Simulation summary

Sr2AtIF2 (#99) by r2SCAN+rVV10 → magnetic moment per atom 0.00 μB/atom
cubic Sc2O3 (Ia-3) by r2SCAN+rVV10 → magnetic moment per atom 0.00 μB/atom
Li2ZrO3 (#12) by r2SCAN+rVV10 → magnetic moment per atom 0.00 μB/atom
La2Pt2I (#187) by r2SCANh → magnetic moment per atom 0.27 μB/atom
Ag2InS2I (#36) by r2SCAN+rVV10 → magnetic moment per atom 0.00 μB/atom
LuSc5Rh4 (#123) by r2SCAN (remark: the magnetic order is undecided) → magnetic moment per atom 0.00 μB/atom
Zr3N (#182) by r2SCAN → magnetic moment per atom 0.00 μB/atom
SrAu2Ge2 (P4/nmm) by r2SCAN → magnetic moment per atom 0.00 μB/atom
AuSiP (Cc) by r2SCAN+D4 → magnetic moment per atom 0.00 μB/atom
BaPbF6 (#1) by r2SCAN+rVV10 → magnetic moment per atom 0.00 μB/atom
SrH (#164) by r2SCAN → magnetic moment per atom 0.00 μB/atom
pyrite-type AuSb2 by r2SCAN → magnetic moment per atom 0.00 μB/atom